Computed values

| crystal | space group | case | theory | remark | W_sep(with Bi) − W_sep(pure) per Bi atom for rigid cleavage [eV] | maximum traction under rigid separation (estimated at the r2SCAN peak-traction opening) [GPa] | estimated change in peak cohesive stress (σ_max − σ_max,pure)/σ_max,pure at the r2SCAN peak-traction opening [%] |
|---|---|---|---|---|---|---|---|
| Cu | Fm-3m | cleavage through a sheet of Bi on Cu sites in the (111) plane, 9.04 Bi per nm² or 1 per 2 primitive cells of the plane, neutral cell, cut between atomic planes 2.06 Å apart | RPBE on rescaled r2SCAN geometries | not checked against measurements; the guests by themselves already part the crystal | -1.20 | 4.86 | -71.9 |